DFT results

r²SCAN predicts that the (10-13) surface of BaPd2Sn in P63/mmc has a surface energy of 0.8 J/m2.